Q: What does GGA-PBE give for ilmenite-type zinc metatitanate (space group No. 148) (uniaxial strain ε = +0.8% along [11-20])?
A: The elastic strain energy is 0.349 meV atom⁻¹ and the longitudinal stress in uniaxial tension (+) or compression (−) is 1.506 GPa.

Task: estimate the GGA-PBEsol result for Ge5SnSiC5 (space group No. 6) (uniaxial strain ε = -1% along [010]).
Answer: a-axis length 6.168 Å, length of lattice vector b 3.217 Å, lattice constant c 8.345 Å, ρ 5.719 g/cm³, ⟨dNN⟩ 1.926 Å and d_min(C–first shell) 1.564 Å

Task: estimate the GGA-PBE result for Ta3Mo3N4 (space group No. 99) (uniaxial strain ε = +0.5% along [110]).
Answer: DOS near EF (about ±0.2 eV) 0.341 states/eV per atom, elastic strain energy 0.567 meV atom⁻¹ and longitudinal stress in uniaxial tension (+) or compression (−) 2.859 GPa

Task: estimate the HSE result for YAlO3 (space group R-3c) (at 4 GPa).
Answer: computed band gap Eg 6.81 eV

Q: What does GGA-PBE give for NiCuAl2 (space group No. 123) (ε_biax = +2% in the (001) plane, all other strains zero)?
A: The DOS near EF (about ±0.2 eV) is 0.255 states/eV per atom, the elastic strain energy is 8.991 meV atom⁻¹ and the ⟨σ∥⟩ (tension positive) is 5.425 GPa.

Task: estimate the r²SCAN result for Zn2Ge2N3Cl3 (space group No. 146).
Answer: computed band gap Eg 1.65 eV

Task: estimate the WC result for ordered W0.5Mo0.5N (space group No. 26) (ε_biax = -2.4% in the (010) plane, all other strains zero).
Answer: DOS near EF (about ±0.2 eV) 0.396 states/eV per atom, elastic strain energy 36.69 meV atom⁻¹ and ⟨σ∥⟩ (tension positive) -25.82 GPa

Task: estimate the GFN1-xTB (tight binding) result for Ga3PAs2 (space group No. 156) (uniaxial strain ε = -1% along [1-100]).
Answer: elastic strain energy 0.651 meV atom⁻¹ and longitudinal stress in uniaxial tension (+) or compression (−) -0.900 GPa

Q: What does GGA-PBEsol give for Pb2AlTaO6 (space group No. 123) (ε_biax = +1% in the (001) plane)?
A: The hole eff. mass (directional harmonic avg.) is 0.466 m0.

Task: estimate the GGA-PBEsol result for V2FeNiS2 (space group Pm).
Answer: magnetization M 0.16 μB per atom

Task: estimate the GGA-PBE result for CoRh (space group No. 11) (constrained to the CoFe lattice).
Answer: DOS near EF (about ±0.2 eV) 1.497 states/eV per atom, degree of spin polarisation around EF 16.97 % and maximum local spin moment 1.364 μB

Q: What does r²SCAN give for FeLa2BiO6 (space group No. 148) (uniaxial strain ε = -0.8% along [1-100])?
A: The a-axis length is 5.975 Å, the lattice constant c is 13.94 Å, the ρ is 7.337 g/cm³, the ⟨dNN⟩ is 2.128 Å, the d_min(O–first shell) is 2.026 Å and the longest O–X distance (X = first-shell neighbor) is 2.046 Å.

Q: What does GGA-PBEsol give for ordered Mg0.75Zn0.25O (space group No. 25) (ε_biax = -0.75% in the (010) plane)?
A: The a-axis length is 3.465 Å, the length of lattice vector b is 4.255 Å, the lattice constant c is 5.979 Å, the ρ is 3.810 g/cm³, the ⟨dNN⟩ is 1.992 Å and the d_min(O–first shell) is 1.985 Å.

Task: estimate the GGA-PBEsol result for CuPt-ordered Ga0.5Al0.5As.
Answer: ρ 4.495 g/cm³, ⟨dNN⟩ 2.454 Å, a-axis length 4.009 Å, lattice constant c 19.63 Å and average nearest-neighbor distance at the 4-coordinate As site 2.455 Å

Q: What does MACE-MPA-0 (machine-learned potential) give for ZrTaC2 (space group Imma)?
A: The ΔHf is -0.80 eV/atom.

Q: What does GGA-PBEsol give for Ag2NiGeTe4 (space group No. 121)?
A: The DOS near EF (about ±0.2 eV) is 0.780 states/eV per atom.